Calculated properties

Within r2SCAN+rVV10, the band of the bend of OH bonded to Si (mixed with the Si-O stretch of OH bonded to Si; motion of the slab's own bonds; the 3rd highest in wavenumber of 3 such; one mode per cell) at the reacting site after the step O-Ru(C5H5)(CO)2* + H2O → O-Ru(OH)(CO)2* + CpH (earlier: RuCpEt(CO)2 binds at O-H and loses Et as C2H6) on OH-terminated α-cristobalite SiO₂(101) with 4.9 single Si-OH groups per nm² (1.6 nm² surface cell) (remark: such values missed their lab check in r2SCAN+rVV10; the product may have lower forms) is found to have a harmonic frequency of 979 cm^-1.